{"compound": "interfacial bismuth impurity on silicon lattice sites, CoSi2(001) on Si(001), with half a monolayer of cobalt", "system": "impurity sheet density 1.69×10¹⁴ cm⁻²", "method": "r²SCAN", "remark": "the contact is strongly strained; an idealized interface; this method failed its lab check", "energy change on moving the impurity from the main interface site to the Si site in the bulk of CoSi2 [eV]": 2.41}
{"compound": "tin substituted for germanium or silicon at the interface between SiO2 and the Si0.75Ge0.25(001) substrate", "system": "impurity sheet density 1.66×10¹⁴ cm⁻²", "method": "r²SCAN", "remark": "energies inside the oxide are probably several eV too high; an idealized interface; this method failed its lab check", "energy change on moving the impurity from the main interface site to the Si site in the bulk of SiO2 [eV]": 4.41, "energy change on moving the impurity from the main interface site to the O site in the bulk of SiO2 [eV]": 2.43}
{"compound": "Cl as an interstitial at the interface of HfSi2(010) on Si(001)", "system": "1.69×10¹⁴ per cm²", "method": "r²SCAN", "remark": "another sort of site lies lower; the contact is strongly strained; a lone dopant may differ; an idealized interface; this method failed its lab check", "E(interstitial in Si interior) − E(main interface site) [eV]": 2.69, "ΔE (interface interstitial minus main interface site) [eV]": 0.00, "energy at the Si site in the second atomic layer of HfSi2 relative to the main interface site [eV]": -0.34, "energy change on moving the impurity from the main interface site to the Si site in the bulk of HfSi2 [eV]": 0.78, "energy of the interstitial configuration in the interior of the HfSi2 layer, measured from the primary interface site [eV]": 1.60}
{"compound": "P substituting for Si at the type-A NiSi2(111)/Si(111) interface", "system": "impurity sheet density 1.95×10¹⁴ cm⁻²", "method": "HSE06", "remark": "a lone dopant may differ; an idealized interface; the same calculation in r2SCAN failed its lab check", "energy on the substitutional site in the interior of Si relative to the main interface site [eV]": 0.56, "energy change on moving the impurity from the main interface site to a substitutional site in the third atomic layer of Si [eV]": 0.33, "energy at the substitutional site in the second Si atomic layer relative to the main interface site [eV]": 0.04, "relative energy E_rel on a lattice site in the 1st atomic plane of Si (main interface site taken as zero) [eV]": 0.00, "energy change on moving the impurity from the main interface site to the Si site in the bulk of NiSi2 [eV]": 0.78}
{"compound": "Li (interstitial) at the boundary between the Si0.75Ge0.25 layer and the underlying Si(001)", "system": "impurity sheet density 1.69×10¹⁴ cm⁻²", "method": "HSE06", "remark": "the alloy is an ordered stand-in", "E(interstitial in Si interior) − E(main interface site) [eV]": 0.07, "ΔE (interface interstitial minus main interface site) [eV]": 0.00, "energy of the interstitial configuration in the interior of the Si0.75Ge0.25 layer, measured from the primary interface site [eV]": -0.01}
{"compound": "P in place of Ge or Si at the interface of Ge on Si0.25Ge0.75(001)", "system": "1.59×10¹⁴ per cm²", "method": "r²SCAN", "remark": "the alloy is an ordered stand-in", "relative energy E_rel at the germanium site in the 1st atomic plane of Si0.25Ge0.75 (main interface site taken as zero) [eV]": 0.03, "energy on the substitutional site in the interior of Ge relative to the main interface site [eV]": 0.09}
{"compound": "As_Si at the TaSi2(10-10)/Si(001) interface", "system": "impurity sheet density 1.12×10¹⁴ cm⁻²", "method": "HSE06", "remark": "the contact is strongly strained; an idealized interface; the same calculation in r2SCAN failed its lab check", "energy on the substitutional site in the interior of Si relative to the main interface site [eV]": 0.91, "energy change on moving the impurity from the main interface site to a substitutional site in the third atomic layer of Si [eV]": 0.41, "relative energy E_rel at the silicon site in the 1st atomic plane of TaSi2 (main interface site taken as zero) [eV]": 0.00, "energy change on moving the impurity from the main interface site to the Si site in the bulk of TaSi2 [eV]": 0.99}
{"compound": "Pt(311) contact on GaN(10-10) with N replaced by O at the interface", "system": "impurity sheet density 2.02×10¹⁴ cm⁻²", "method": "r²SCAN", "remark": "a lone dopant may differ; an idealized interface; this method failed its lab check on Si and Ge", "energy change on moving the impurity from the main interface site to the N site in the bulk of GaN [eV]": 1.72, "substitutional impurity energy on the nitrogen site in the sixth atomic plane of GaN, referenced to the principal interface site [eV]": 1.26, "energy to move the dopant from the main interface site to the N site in the third atomic layer of GaN [eV]": 0.51, "energy at the N site in the second atomic layer of GaN relative to the main interface site [eV]": 0.00, "relative energy E_rel at the nitrogen site in the 1st atomic plane of GaN (main interface site taken as zero) [eV]": 0.17}
{"compound": "B in place of Si at the interface of ZrSi2(010) on Si(001)", "system": "1.69×10¹⁴ per cm²", "method": "HSE06", "remark": "the contact is strongly strained; a lone dopant may differ; an idealized interface; the same calculation in r2SCAN failed its lab check", "energy on the substitutional site in the interior of Si relative to the main interface site [eV]": 0.86, "energy change on moving the impurity from the main interface site to a substitutional site in the third atomic layer of Si [eV]": 0.24, "energy at the substitutional site in the second Si atomic layer relative to the main interface site [eV]": 0.00, "relative energy E_rel on a lattice site in the 1st atomic plane of Si (main interface site taken as zero) [eV]": 0.11, "energy change on moving the impurity from the main interface site to the Si site in the bulk of ZrSi2 [eV]": 0.79}
{"compound": "Zn in place of Al or Ga at the interface of AlAs on GaAs(001)", "system": "1.56×10¹⁴ per cm²", "method": "HSE06", "energy change on moving the impurity from the main interface site to the Ga site in the bulk of GaAs [eV]": -0.04, "total energy with the impurity replacing Ga in the fourth atomic layer of GaAs minus that with it at the main interface site [eV]": 0.00, "energy at the Ga site in the second atomic layer of GaAs relative to the main interface site [eV]": 0.04, "energy change on moving the impurity from the main interface site to the Al site in the bulk of AlAs [eV]": 0.22}
{"compound": "C substituting for Si at the NiSi2(001)/Si(001) interface", "system": "impurity sheet density 1.69×10¹⁴ cm⁻²", "method": "HSE06", "remark": "another sort of site lies lower; an idealized interface; the same calculation in r2SCAN failed its lab check", "energy on the substitutional site in the interior of Si relative to the main interface site [eV]": 0.02, "energy change on moving the impurity from the main interface site to a substitutional site in the third atomic layer of Si [eV]": 0.00, "energy change on moving the impurity from the main interface site to the Si site in the bulk of NiSi2 [eV]": 2.54}
{"compound": "F as an interstitial at the interface of In0.25Ga0.75As on GaAs(001)", "system": "1.56×10¹⁴ per cm²", "method": "r²SCAN", "energy of the interstitial configuration in the interior of the GaAs layer, measured from the primary interface site [eV]": 0.22, "ΔE (interface interstitial minus main interface site) [eV]": 0.00, "energy of the interstitial configuration in the interior of the In0.25Ga0.75As layer, measured from the primary interface site [eV]": 0.00}
{"compound": "Be substituting for Ge or Si at the Si/Si0.75Ge0.25(001) interface", "system": "impurity sheet density 1.66×10¹⁴ cm⁻²", "method": "HSE06", "remark": "the alloy is an ordered stand-in", "energy change on moving the impurity from the main interface site to the Si site in the bulk of Si0.75Ge0.25 [eV]": 0.00, "energy to move the dopant from the main interface site to the Si site in the third atomic layer of Si0.75Ge0.25 [eV]": 0.00, "energy at the Si site in the second atomic layer of Si0.75Ge0.25 relative to the main interface site [eV]": 0.02, "energy on the substitutional site in the interior of Si relative to the main interface site [eV]": 0.31}
{"compound": "Cu as an interstitial at the interface of In0.25Ga0.75N on GaN(0001)", "system": "2.85×10¹⁴ per cm²", "method": "r²SCAN", "energy of the interstitial configuration in the interior of the GaN layer, measured from the primary interface site [eV]": 0.47, "ΔE (interface interstitial minus main interface site) [eV]": 0.00, "energy of the interstitial configuration in the interior of the In0.25Ga0.75N layer, measured from the primary interface site [eV]": -0.03}
{"compound": "substitutional B on the Si site at the CaF2/Si(111) interface", "system": "impurity sheet density 1.95×10¹⁴ cm⁻²", "method": "r²SCAN", "remark": "an idealized interface; this method failed its lab check", "energy on the substitutional site in the interior of Si relative to the main interface site [eV]": -0.04, "relative energy ΔE (Si site, Si atomic layer 6, main interface site = 0) [eV]": -0.04, "energy change on moving the impurity from the main interface site to a substitutional site in the third atomic layer of Si [eV]": 0.00, "energy at the substitutional site in the second Si atomic layer relative to the main interface site [eV]": 0.31, "relative energy E_rel on a lattice site in the 1st atomic plane of Si (main interface site taken as zero) [eV]": 0.44}
{"compound": "Sn_Si at the ScSi(010)/Si(001) interface", "system": "impurity sheet density 1.69×10¹⁴ cm⁻²", "method": "r²SCAN", "remark": "an idealized interface; this method failed its lab check", "energy change on moving the impurity from the main interface site to the Si site in the bulk of ScSi [eV]": 0.18}